Computed values

Task: estimate the HSE06 on r²SCAN+rVV10 geometries result for a free-standing Hf₀.₅Zr₀.₅O₂ slab (parent phase: non-polar orthorhombic Pbcn, orientation: (011), cation layers: 7) (indices based on a 4.9 × 5.7 × 5.2 Å unit cell, layered Hf/Zr ordering, bare surfaces) (remark: not checked against measurements; the k-mesh can miss a band edge).
Answer: ionisation energy on the higher-vacuum-level side 8.15 eV, IE (lower-E_vac face) 7.89 eV, electron affinity (E_vac − EC), higher-E_vac face 2.55 eV, lower-vacuum-level-side electron affinity 2.29 eV and calculated energy band gap (counting any surface states) 5.60 eV

Q: What does r²SCAN+rVV10 give for the band of the wag of NH2 bonded to Hf and Si (one mode per cell) at the reacting site after the step N-H* + HfCl4 → N-HfCl3* + HCl on Si(100)-(2×1):H,NH₂ (one of each per dimer, NH₂ at the same end of every dimer in a row) (1.2 nm² surface cell) (remark: the product may have lower forms)?
A: The harmonic vibrational frequency is 944 cm-1 and the harmonic frequency of the deuterated isotopologue (D replacing H) is 727 cm-1.

Q: What does PBE0-D3(BJ)/SMD//B3LYP-D4 give for the reaction in which HCl cleaves the Ge–N bond of Ge(OH)₃-NH₂, a model fragment of an oxidised germanium nitride surface, in an aqueous medium (3 more waters included explicitly, 1 mol dm⁻³ etchant with its components already associated, proceeds associatively) (remark: this method missed its lab check)?
A: The Gibbs free energy of association of the separated reactants into the reactant complex at 25 °C is -33.6 kJ mol⁻¹, the Gibbs free energy change at 25 °C from the separated reactants to transition state 1 (Ge-Cl bond-forming step) is -18.2 kJ mol⁻¹, the Gibbs energy of the addition intermediate at 25 °C measured from the isolated reactants is -36.8 kJ mol⁻¹, the ΔG of TS2 vs. separated reactants (Ge–N cleavage, 25 °C) is -2.7 kJ mol⁻¹ and the ΔG(separated reactants → product complex) at 25 °C is -45.0 kJ mol⁻¹.

Task: estimate the HISS + transition-state theory with a kT/h prefactor result for missing O atom near the interface of amorphous HfO₂ with amorphous In₂O₃ (2.4 Å into the amorphous In2O3 from interface 1, total charge +2, reaction: H in the O vacancy + H on a nearby anion → the vacancy + H2) (remark: one path at one site in one model; an end point may not be fully relaxed; may include a change elsewhere in the stack; the reactants have a lower arrangement; not checked against measurements).
Answer: log10 of the forward rate constant (s⁻¹) from the ZPE-corrected barrier at 125 °C -4.9 and log10 of the forward rate constant (s⁻¹) from the ZPE-corrected barrier at 400 °C 2.6

Q: What does DFT-r2SCAN give for an In atom (neighbours O at 2.07, 2.10, 2.14 and 2.14 Å; nearest metal In at 3.15 Å; 4.55 Å from the defect) at an O vacancy (charge +1; the missing O was bonded to 2 Ga and 1 Zn; nearest metals Zn at 1.8 Å, Ga at 1.8 Å, Ga at 2.8 Å, Ga at 3.7 Å and In at 3.9 Å) in low-density amorphous structure of InGaZnO₄ at 5.24 grams per cubic centimetre (remark: a learned potential made the glass; this form is never the stable one in HSE06)?
A: The s-like net spin within the atom's PAW radius is 0.005 electrons, the p-orbital spin population in the atom's PAW sphere is 0.002 electrons and the d spin density integrated over the atom's PAW sphere is 0.000 electrons.

Q: What does rev-vdW-DF2 give for Mn in place of one Mo atom 2.3 Å below the stepped Mo(321) surface?
A: The height of the manganese atom over the uppermost atoms of the pristine surface is -2.36 Å, the Mn displacement from the ideal lattice site is 0.04 Å, the r(Mn–nearest Mo) is 2.45 Å, the QTAIM charge of Mn is 0.09 e, the change in the slab's magnetic moment is 1.8 μB and the maximum host-atom displacement Δr_max is 0.10 Å.

Task: estimate the optB88-vdW//rev-vdW-DF2 result for the reaction Ti(CH3NCH2)* → Ti* + CH3NCH2* on Si-terminated C49-TiSi2(021) (axes a < c < b) (remark: this method puts whole depositions too far uphill).
Answer: reaction energy with each species adsorbed separately 0.44 eV

Task: estimate the DFT-PBEsol result for the vacancy left by removing one Si atom from the Si-terminated (021) surface of C49 ZrSi₂ (surface atoms displaced to the lowest-energy structure found in the as-cut cell) (remark: the same calculation in r2SCAN missed its lab check on pure metals' adatoms; uses lower magnetic states in which it wasn't relaxed).
Answer: migration energy Em for motion along [100] 0.57 eV and Arrhenius activation energy for diffusion (formation + migration) in direction [100], stoichiometric material at 300 °C 1.44 eV

Q: What does LC-ωPBE-D3(BJ)/SMD//B3LYP-D4 give for the aqueous cleavage of the In-O bond of In(OH)2(H2O)-OZn(OH)(H2O)2 (a cluster model of an oxide of In, Ga, Zn or Sn, such as IGZO or ITO) by F⁻ (1 M etchant, 3 extra explicit solvent waters, competing path to the lowest found, bond from metal to incoming group forms first) (remark: this method missed its lab check; rough, as a constrained structure stands in for a saddle; the metal has fewer neighbors than in many solids, so may react far more easily than its film; the metal may hold too few waters; ωB97M-V's barriers on metals are below measured ones; forms with a further bridge, which can be much lower, were left out)?
A: The overall free-energy barrier ΔG‡ (25 °C, largest climb from the reactants or any earlier minimum) is 46.1 kJ mol⁻¹.

Task: estimate the harmonic transition-state theory on r²SCAN+rVV10//rev-vdW-DF2 result for Al(C₂H₅)Cl(a) → Al(C₂H₅)(a) + Cl(a) on CoAl(110)-Al/Co (remark: the same calculation in rev-vdW-DF2 missed its lab check on barriers; the slab's lower magnetic state isn't used).
Answer: log10 k_fwd (s⁻¹) at 200 °C 10.8, log10 k_fwd (s⁻¹) at 300 °C 11.1, log10 k_fwd (s⁻¹) at 400 °C 11.2 and log10 of the backward rate constant in site⁻¹ s⁻¹ at 300 °C and unit coverages 8.9

Q: What does r²SCAN-D4//ωB97X-D3(BJ) give for the gas-phase dissociation SnF2(OH)2 → SnF2(OH) + OH (remark: not checked against measurements)?
A: The ΔE_diss(0 K) is 3.50 eV.

Q: What does LC-ωPBE-D3(BJ)/SMD//B3LYP-D4 give for the aqueous oxidation of the Si-Si bond of Si(GeH3)(SiH3)(OH)-SiH3 (a cluster model of SiGe) by peracetic acid (extra explicit H2O: 3, etchant: 1 mol/L, reaction type: multistep oxidation) (remark: this method missed its lab check)?
A: The Gibbs free energy of association of the separated reactants into the reactant complex at 25 °C is 22.1 kJ mol⁻¹, the ΔG(separated reactants → TS1) for Si-O formation with 2 H transfers at 25 °C is 84.6 kJ mol⁻¹, the free-energy difference at 25 °C (first intermediate, an adduct, minus separated reactants) is 81.7 kJ mol⁻¹, the ΔG of TS2 vs. separated reactants (H transfer, 25 °C) is 84.6 kJ mol⁻¹, the ΔG of the second intermediate vs. separated reactants (adduct, 25 °C) is 81.8 kJ mol⁻¹ and the Gibbs energy of the third transition state relative to the separated reactants (Si-O forms, Si-Si breaks, O-O breaks and 3 H transfers, 25 °C) is 112.3 kJ/mol.

Task: estimate the LAK on r²SCAN geometries result for an O atom (bonded to 4 In; 3.02 Å from the defect) at an O vacancy (charge +2; the missing O was bonded to 4 In; nearest metals In at 2.3 Å, In at 2.4 Å, In at 2.4 Å, In at 2.8 Å and In at 3.4 Å) in non-crystalline In–Ga–Zn oxide with [In]:[Ga]:[Zn] = 10:1:1 (remark: such values missed their lab check; a learned potential made the glass).
Answer: ¹⁷O quadrupolar coupling constant C_Q 1.70 MHz

Task: estimate the HSE06 on r²SCAN geometries result for an In atom (neighbours O at 2.01, 2.10, 2.18, 2.22 and 2.22 Å; nearest metal Zn at 2.99 Å; 5.12 Å from the defect) at an O vacancy (charge +1; the missing O was bonded to 3 In; nearest metals In at 2.3 Å, In at 2.4 Å, In at 2.8 Å, In at 3.0 Å and In at 3.2 Å) in amorphous In-Zn oxide (In:Zn = 5:1) (remark: a learned potential made the glass; it may ionize in a larger cell; this form is never the stable one in HSE06).
Answer: s-like net spin within the atom's PAW radius 0.004 electrons, p-orbital spin population in the atom's PAW sphere 0.001 electrons and d spin density integrated over the atom's PAW sphere 0.000 electrons

Q: What does DFT-r2SCAN give for layered hexagonal Al₀.₇₅Sc₀.₂₅N doped with 2.08 cat% Y, held flat (no applied stress, one SQS realization with cell contents Al₃₅Sc₁₂YN₄₈) (remark: not checked against measurements)?
A: The energy relative to the wurtzite phase is 128.3 meV per formula unit.

Task: estimate the ωB97M-V//ωB97X-D3(BJ) result for dissociative electron attachment to gas-phase TeH(NCO) producing TeH⁻ and NCO (remark: not checked against measurements).
Answer: reaction threshold energy from thermochemistry at 0 K 0.39 eV

Q: What does LAK on r²SCAN geometries give for an O atom (bonded to 1 Ga and 2 Zn at 1.81 to 1.92 Å) in amorphous Ga-Zn-O with Ga:Zn = 1:1 (quenched structure 2, no defects) (remark: such values missed their lab check; a learned potential made the glass; the sign means little, as η is near 1)?
A: The ¹⁷O quadrupolar coupling constant C_Q is 4.15 MHz.

Task: estimate the HSE06 on r²SCAN+rVV10 geometries result for t-phase HfO₂ (space group P42/nmc) with 12.5 cation% Ti (no applied stress, one SQS realization with cell contents Hf₂₈Ti₄O₆₄) (remark: not checked against measurements; the tetragonal cell is distorted, and is tetragonal only on average).
Answer: calculated energy band gap (counting any defect levels) 4.91 eV

Q: What does r²SCAN + a Boltzmann size-effect model give for fluorite-type PtIn₂ (J ⟂ [101̄] within the (111) surface plane, single crystal, Fuchs-Sondheimer-type diffuse surfaces with p = 0) (remark: not checked against measurements; its bulk resistivity comes from a calculation that missed its lab check)?
A: The film resistivity ρ at t = 5 nm, T = 295 K is 15.8 μΩ cm, the film resistivity ρ at t = 10 nm, T = 295 K is 10.7 μΩ cm and the film resistivity ρ at t = 20 nm, T = 295 K is 8.06 μΩ cm.

Q: What does DFT-HSE06 give for Tiᵢ in ordered Sc₀.₁₂₅Al₀.₈₇₅N in Cm (ordered alloy) (remark: a lower state may be missing; less sure for a partly filled d or f shell; the host's gap may be too narrow; this method missed its lab check)?
A: The (+4/+3) defect level above the top of the valence band is 1.22 eV, the (+4/+3) defect level below the bottom of the conduction band is 4.16 eV, the (+3/+2) defect level above the top of the valence band is 2.35 eV, the (+3/+2) defect level below the bottom of the conduction band is 3.03 eV, the (+2/+1) defect level above the top of the valence band is 3.81 eV and the (+2/+1) defect level below the bottom of the conduction band is 1.57 eV.

Q: What does PBEsol + Landauer transport give for the Σ33 (714)[11-2] symmetric tilt grain boundary in CsCl-type RuAl (remark: the same calculation in r2SCAN missed its lab check on pure metals' clean boundaries; its magnetic state is unsure)?
A: The specific resistance for spin-up electrons is 2.05 fΩ m² and the spin-down specific resistance is 2.05 fΩ m².

Task: estimate the r²SCAN on r²SCAN+rVV10 geometries result for a Cl atom (in ClOS; bonded to S) of reacted SOCl2 (split into ClOS (on Si) and Cl (on Ge)) on Si₀.₅Ge₀.₅(100)-(2×1):H with one H per dimer atom (surface coverage 0.82 nm⁻²) (remark: one random arrangement of the alloy; other products may be lower; less sure, as electrons probably drifted into a level that the hole pulls down).
Answer: final-state Bader charge of Cl, including the core-hole charge 0.21 e and core-hole-induced increase in the adsorbate's Bader electron count (overestimates CT) 0.22

Task: estimate the transition-state theory on rev-vdW-DF2//r²SCAN+rVV10 result for the reaction [CHO2]* + Mo(CO)6 → [CHO2]Mo(CO)5* + CO at a full inhibitor layer of HCOOH (bound by HCOOH + OH* → CHO2* + H2O; 4.1 per nm²), less one molecule per cell, on amorphous SiO₂ with 4.1 OH/nm² (supercell area 1.45 nm², p_gas = 10 Pa) (remark: not checked against measurements; from a constrained structure, not a true saddle; one patch of a glass that a learned potential made; the slab has a lower form; with estimated vibrations).
Answer: Arrhenius parameter Ea for the rate constant from the adsorbed state at 250 °C 1.41 eV, log10(k/s⁻¹) from the adsorbed state at 250 °C -0.7, log kb (base 10, backward reaction, s⁻¹) at 250 °C 7.2 and log10 of the reactive sticking coefficient at 250 °C -12.5

Q: What does r²SCAN+rVV10 give for GaN(0001), with three Cl for every four top Ga atoms (1.05 nm² cell) (remark: the polar slab has an unscreened field)?
A: The vacuum-referenced valence-band maximum (VBM) of the slab is -7.92 eV and the lowest unoccupied state of the slab, referenced to the vacuum level is -4.89 eV.